Crystal  Space group  Case  Theory  Remark  Average Fermi velocity [×10⁵ m/s]
CaZnSn  P6₃/mmc, hexagonal  structure optimized with r2SCAN  DFT (r2SCAN)  -  5.80
Mg2Ir5B2As  P4/mbm  r2SCAN structure  r2SCAN with spin–orbit coupling  -  5.28
BaCu₄As₂  R3̄m, rhombohedral  structure optimized with r2SCAN  r2SCAN with spin–orbit coupling  -  5.65
Li₂La₂Si₃  Cmcm, orthorhombic  after r2SCAN structural relaxation, unit cell with a < c < b  r2SCAN with spin–orbit coupling  -  4.15
BaCu  P63/mmc  r2SCAN structure  r2SCAN with spin–orbit coupling  without dispersion, so weakly bound layers or chains may lie too far apart  4.89
LaRu₂Si₂  I4/mmm, tetragonal  structure optimized with r2SCAN  DFT (r2SCAN)  -  6.02
La₇Pt₃  P6₃mc, hexagonal  structure optimized with r2SCAN  DFT (r2SCAN)  -  2.15
beta-MoGe2  I4/mmm  r2SCAN structure  DFT (r2SCAN)  -  5.45
NbAu₂  P6/mmm, hexagonal  structure optimized with r2SCAN  LAK  the lattice has imaginary phonons at 295 K in one or more functionals  7.85
Ta₄N₅  I4/m, tetragonal  structure optimized with r2SCAN  DFT (r2SCAN)  -  9.08
HfCuSi₂  P4/nmm, tetragonal  structure optimized with r2SCAN  r2SCAN with spin–orbit coupling  -  6.15
Ba3Cd2Sb4  C2/m  r2SCAN structure, axes b < c < a  DFT (r2SCAN)  without dispersion, so weakly bound layers or chains may lie too far apart; its Fermi surface is small, so slight doping could change this greatly  3.89
MoSi2-type Au₂Al  -  structure optimized with r2SCAN  hybrid DFT (HSE06)  the lattice has imaginary phonons at 295 K in one or more functionals  14.1
LuSn₂  Cmcm, orthorhombic  structure optimized with r2SCAN, axes chosen so that b > a > c  hybrid DFT (HSE06)  -  10.0
digenite (Cu₉S₅)  -  structure optimized with r2SCAN  LAK  -  2.89
Sc₉Ni₅Ge₈  Immm, orthorhombic  r2SCAN-optimized geometry with lattice parameters a < b < c  DFT (r2SCAN)  -  2.96
HfMo2  P63/mmc  r2SCAN structure  DFT-PBEsol  -  4.71
LuOs2  P63/mmc  r2SCAN structure  hybrid DFT (HSE06)  -  3.72
PbPt2O4  P-1  r2SCAN structure, axes a < b < c  DFT-PBEsol  -  3.92
Hf₃Cu₄Si₄  Immm, orthorhombic  r2SCAN-optimized geometry with lattice parameters a < b < c  DFT-PBEsol  -  4.49
W5Si3  I4/mcm  r2SCAN structure  hybrid DFT (HSE06)  -  4.96
Mo2IrB2  Pnnm  r2SCAN structure, axes c < a < b  LAK  -  3.63
NiSi₂P₃  Imm2, orthorhombic  after r2SCAN structural relaxation, unit cell with a < c < b  LAK  -  4.75
Y5Ir2  C2/c  r2SCAN structure, axes b < c < a  r2SCAN with spin–orbit coupling  -  1.56